h-ZrRuAs was studied in r2SCAN+rVV10, where its net magnetic moment μ equals 0.00 μB/atom.